First-principles data

AcGaN2 (space group P212121), (101) surface | r2SCAN meta-GGA | surface energy 1.08 J/m2
TiNbS4 (space group P63/mmc), (0001) surface | r2SCAN+rVV10 | surface energy 0.19 J/m2
CrTc2C2 (space group P63/mmc), (20-25) surface, no spin | r2SCAN meta-GGA | surface energy 3.39 J/m2
RhPtAl2 (space group Fm-3m), (221) surface | DFT (PBEsol) | surface energy 1.65 J/m2
monoclinic Pd2Pt (space group C2/m), (13-1) surface | r2SCAN+rVV10 | surface energy 1.99 J/m2
MnP-type CoAs, (210) surface | r2SCAN meta-GGA | surface energy 1.05 J/m2
cubic ordered Hg0.25Cd0.75S (space group P-43m), (210) surface | r2SCAN+rVV10 | surface energy 0.58 J/m2
orthorhombic Ni2CrMoO8 (space group Amm2), (211) surface | r2SCAN meta-GGA | surface energy 0.61 J/m2
Li12Ca2La2Te3 (space group P4/nmm), (001) surface | DFT (PBEsol) | surface energy 0.34 J/m2
monoclinic Lu5Zr2TiN8 (space group C2/m), (100) surface | r2SCAN meta-GGA | surface energy 1.41 J/m2
tetragonal ZnB2Se4 (space group I-4), (100) surface | r2SCAN+rVV10 | surface energy 0.69 J/m2
cubic Na3Li3Sb2F12 (space group Ia-3d), (110) surface | r2SCAN+rVV10 (remark: perhaps lowered by a distortion) | surface energy 0.35 J/m2